r²SCAN predicts that interstitial Zn near a-SiO₂ on a-InGaZnO₄, model 2 (0.7 Å from interface 1 in a-SiO₂, bonded to 4 O for q = +2 and to 4 O for q = 0) (remark: one site in one model; a metastable level in HSE06; includes a wider rearrangement of the stack; the same calculation in HSE06 missed its lab check) has a +1/0 CTL referenced to the VBM of amorphous InGaZnO₄ of 1.18 eV.
HSE06 predicts that V_O with SH added, near the amorphous Al₂O₃/amorphous InGaZnO₄ interface (in the amorphous Al₂O₃, 0.6 Å away from interface 1) (remark: one site in one model; a metastable level; the passivant doesn't stay bonded at the defect; the defect moves or rebonds away from this site; includes a wider rearrangement of the stack; an unsure charge correction; its depth differs with its charge; this method missed its lab check) has a +5/+4 CTL referenced to the VBM of amorphous InGaZnO₄ of 1.24 eV.